DFT results

## the reaction RhCl(CO)2* → Rh(CO)2* + Cl* on Rh(111)
rev-vdW-DF2 results
remark: this method puts whole depositions too far uphill
surface reaction energy ΔE, each adsorbate in its own cell: -0.25 eV

## the gas-phase reaction Ti(N(CH3)2)4 → TiH(N(CH3)2)3 + CH3NCH2
RPBE//PBE0-D3(BJ) results
remark: not checked against measurements
enthalpy change for the reaction at 298 K: 146.1 kJ mol⁻¹

## wurtzite Ga0.75Sc0.25N alloyed with B at 4.17% of the cation sites, 0 GPa, Ga34Sc12B2N48 quasirandom supercell, single configuration, one polar domain
r²SCAN results
remark: the same calculation in r2SCAN+rVV10 missed its lab check
piezoelectric strain coefficient d33: 7.8 pm/V
piezoelectric strain coefficient d31: -3.1 pm/V
piezoelectric strain coefficient d15: -2.5 pm/V
effective d33,f of a film clamped by its substrate, along c: 5.04 pm/V

## clean (110) surface of tungsten, reaction [C6H5N]H* + Mo(NMe2)4 → [C6H5N]Mo(NMe2)3* + HNMe2 (Mo(NMe2)4 = tetrakis(dimethylamido)molybdenum) at a full inhibitor layer of aniline (bound by aniline → C6H6N* + ½ H2; 2.0 per nm²), slab cell with a surface area of 1.48 nm²
rev-vdW-DF2//r²SCAN+rVV10 results
remark: not checked against measurements
ETS relative to the separated reactants: 0.33 eV
ΔE‡ (from the adsorbed state): 1.15 eV
ΔE, separated reactants → adsorbed products: -1.03 eV
reaction energy from the separated reactants to the separated products: -1.09 eV

## Si0.5Ge0.5(100)(2×1) with one H per dimer atom, etch step (*Ge)GeF3 + HF(g) + H2O(g) → *GeH + GeF4(g) + H2O(g) (HF breaking the last Ge-Ge back bond, with H2O as the proton's relay; once the site has reacted with 2 HF), A = 1.22 nm² per surface cell
r²SCAN+rVV10 results
remark: one random arrangement of the alloy
zero-point energy correction to the activation barrier, relative to the adsorbed state: -0.12 eV
ΔZPE‡ (separated reactants → TS): 0.06 eV
zero-point vibrational energy correction to the coadsorption energy of both reactants before reaction: 0.18 eV
ZPVE correction to ΔE_rxn (separated products relative to separated reactants): 0.00 eV

## gas-phase ion-pair formation e⁻ + Si(nPr)Cl3 → Si(nPr)Cl2⁺ + Cl⁻ + e⁻
ωB97M-V//ωB97X-D3(BJ) results
remark: not checked against measurements
Eth (thermochemical, 0 K): 8.17 eV

## isolated neutral Cl–Ir atom pair, lowest state found, referenced to the free atoms
scalar-relativistic CCSD(T) results
remark: not checked against measurements; lacks spin-orbit coupling, which matters here
interaction energy at a separation of 1 Å: 131.5 eV
interaction energy at a separation of 1.1 Å: 80.32 eV
interaction energy at a separation of 1.2 Å: 49.00 eV
interaction energy at a separation of 1.3 Å: 29.35 eV
interaction energy at a separation of 1.4 Å: 16.81 eV
interaction energy at a separation of 1.5 Å: 8.784 eV

## dried amorphous SiO2 substrate with exposed, strained silicon sites and 1.4 × 10¹⁴ free OH groups per cm², surface Si atom (bonded to 3 O, and to O of the adsorbate; 1.0 Å below the adsorbate-free surface's top heavy atom) beside reacted acetic acid (split into C2H3O2 (on Si) and H (on O)), adsorbate coverage of 0.69 per nm²
HSE06 ΔSCF on r²SCAN+rVV10 geometries results
remark: its lab check passed, but had no case like this; one small patch, and a learned potential made the glass; the surface is metastable, as it has a lower form; other products may be lower
Si 2p3/2 XPS binding energy referred to the vacuum level of the surface before adsorption and calibrated to a single measured peak: 109.65 eV
Si 2p3/2 chemical shift referenced to the substrate's own Si 2p3/2 line: 0.80 eV

## dissociation of adsorbed Si2 into 2 adsorbed Si atoms on Ir(111)
harmonic transition-state theory on optB88-vdW//rev-vdW-DF2 results
remark: the same calculation in rev-vdW-DF2 missed its lab check on barriers; an earlier saddle may be higher; a reactant or product has no intact minimum
log10 of the reverse reaction rate per site in s⁻¹ at unit coverages and 300 °C: 10.0

## Hf(NEt2)4 adsorbed on hydroxylated monoclinic HfO2(-111), with 2.3 terminal OH and 2.3 bridging OH per nm², coverage 0.57 per nm², reacted: HfC16H41N4 (with H from the surface, on O)
r²SCAN+rVV10 results
remark: not checked against measurements; other products may be lower
energy of reactive adsorption from the gas phase, negative for exothermic adsorption: -2.30 eV

## an O vacancy near the interface of amorphous Al2O3 on amorphous InGa3Zn2O8, 1.9 Å into the amorphous Al2O3 from interface 1, at a site bonded to 2 Al + 1 Ga
HSE06 results
remark: one site in one model; one charge is only metastable; a nearby site is lower; a lower state of another sort isn't counted; a lower structure may be missing; this method missed its lab check
Et − Ev (+2/0), a-Al2O3: 2.95 eV
separation between the amorphous Al2O3 conduction-band edge and the +2/0 trap level, EC − Et: 2.49 eV

## gas-phase dissociative electron attachment e⁻ + InMe(OEt) → In(OEt)⁻ + CH3
CCSD(T)//ωB97X-D3(BJ) results
remark: not checked against measurements
Eth (thermochemical, 0 K): 0.41 eV

## gas-phase abstraction Ir(acac)(CO)2 + OH → Ir(CH3C(O)CHC(CH2)O)(CO)2 + H2O, acac: acetylacetonate
ωB97X-D3(BJ) results
ΔS_rxn at 298 K and 1 bar: 7.4 J/(mol K)
zero-point energy correction to the reaction enthalpy: -1.2 kJ mol⁻¹

## clean (110) surface of molybdenum, reaction C5HF6O2* + H2 → Hhfac + H* at a full inhibitor layer of hexafluoroacetylacetone (enol) (bound by Hhfac → C5HO2F6* + ½ H2; 2.6 per nm²), slab cell with a surface area of 1.54 nm²
r²SCAN+rVV10 results
remark: this method missed its lab check on layers' densities and losses
ΔE‡ (from the adsorbed state): 1.30 eV
ETS relative to the separated reactants: 0.81 eV
highest barrier measured from an on-path minimum: 2.18 eV
ΔE, separated reactants → adsorbed products: -0.20 eV
reaction energy from the separated reactants to the separated products: 3.07 eV
energy of desorption of the volatile product: 3.27 eV

## gallium zinc oxide (amorphous, 5 Ga per 1 Zn), O atom (bonded to 2 Ga; 3.14 Å from the defect) at an O vacancy (charge 0; the missing O was bonded to 3 Ga; nearest metals Ga at 1.5 Å, Ga at 1.6 Å, Ga at 2.2 Å, Ga at 3.4 Å and Ga at 3.7 Å)
LAK on r²SCAN geometries results
remark: such values missed their lab check; a learned potential made the glass; the sign means little, as η is near 1
C_Q(¹⁷O): -4.84 MHz

## SiO adsorbed on Si-terminated MnP-type RhSi(011) (axes b < a < c)
optB88-vdW//rev-vdW-DF2 results
remark: the same calculation in rev-vdW-DF2 missed its lab check
adsorption energy ΔE_ads (exothermic negative): -2.93 eV
reaction energy to form it from the gases H2O, SiH4 and H2: -1.70 eV

## gas-phase insertion reaction of SiH2 with YCl3 giving Y(SiH2Cl)Cl2
ωB97X-D3(BJ) results
remark: the bond is only partly broken in the product
interatomic distance of the former Y–Cl bond in the product: 2.62 Å
MBO of the broken Y–Cl bond in the product: 0.53
length of the newly formed Y–Si bond in the product: 2.79 Å
MBO of the newly formed Y–Si bond in the product: 0.64
length of the newly formed Si–Cl bond in the product: 2.27 Å
MBO of the newly formed Si–Cl bond in the product: 0.70

## C occupying an interstitial site at the coincidence-site-lattice (CSL) interface of tetragonal MoSi2(110) and WC-structured TaN(0001) with Ta termination, 1 solute per 0.71 nm², 4:9 surface unit cell match, twist angle 0.1°, TaN strain 2.8% and 2.5%
RPBE results
remark: the same calculation in r2SCAN missed its lab check; an idealized interface, with no sites tried inside the TaN; a lower, rearranged form isn't counted; the conductor would break within itself first
effect of solute on work of separation, per solute atom, Rice-Wang (positive = cohesion-enhancing, negative = embrittling), MoSi2-side fracture surface carrying the solute: -0.03 eV

## RhZrGe in Pnma, at the r2SCAN equilibrium geometry, lattice constants ordered b < a < c
PBEsol results
vF (Fermi-surface average): 3.07 ×10⁵ m/s

## gas-phase dissociative electron attachment e⁻ + Ge(SMe)4 → Ge(SMe)3 + SMe⁻
ωB97M-V//ωB97X-D3(BJ) results
remark: not checked against measurements
Eth (thermochemical, 0 K): 1.30 eV

## IGZO in R3m, antimony-for-zinc substitution, ordered model, q = +1, n_def = 1×10²⁰ cm⁻³, without phonon-carrier scattering
r²SCAN + T-matrix and Boltzmann transport results
remark: this method missed its lab check on dopants that give free carriers; the defect's scattering is probably a little low; the real, disordered material conducts heat much less well
average phonon-defect scattering rate at 0.5 THz: 0.68 ns⁻¹
average phonon-defect scattering rate at 1 THz: 29 ns⁻¹
average phonon-defect scattering rate at 1.5 THz: 310 ns⁻¹
average phonon-defect scattering rate at 2 THz: 130 ns⁻¹
average phonon-defect scattering rate at 3 THz: 62 ns⁻¹
average phonon-defect scattering rate at 4 THz: 69 ns⁻¹

## *RuOF2 → *RuOF + *F over Ru(0001)
harmonic transition-state theory on optB88-vdW//rev-vdW-DF2 results
remark: the same calculation in rev-vdW-DF2 missed its lab check on barriers
log10(kf/s⁻¹) at 200 °C: 11.0
log10(kf/s⁻¹) at 300 °C: 11.4
log10(kf/s⁻¹) at 400 °C: 11.6
log10 of the reverse reaction rate per site in s⁻¹ at unit coverages and 300 °C: 9.0
log10 of the reactive sticking coefficient at 300 °C: 0.0

## oxidation of the Al–Sb bond in the AlSb cluster model Al(OH)2(H2O)-SbH2 by Br2 in aqueous solution, 3 additional explicit water molecules, 1 M etchant, single-step oxidation
ωB97M-V/SMD//B3LYP-D4 results
remark: this method missed its lab check; the metal has fewer neighbors than in many solids, so may react far more easily than its film; the metal may hold too few waters; ωB97M-V's barriers on metals are below measured ones
Gibbs free energy barrier at 25 °C (largest rise from the reactants or any preceding minimum): 28.7 kJ mol⁻¹
base-10 logarithm of the per-bond Eyring rate in s⁻¹ at 25 °C and an etchant concentration of 1 mol L⁻¹: 7.8

## α-Al2O3 in R-3c, interstitial H next to interstitial H, charge -1, spin 1/2, about C1 symmetry, nucleus: H with 2 Al at 1.65 Å, part of the defect, 5.11 Å from the atom with the most spin
HSE06 results
remark: this charge is never the stable one
isotropic hyperfine constant a of the ¹H nucleus: 0.12 MHz
axial component b of the ¹H hyperfine tensor (with A∥ = a + 2b): 0.57 MHz
∫(ρ↑ − ρ↓) dV over the atom's Voronoi cell: 0.000 electrons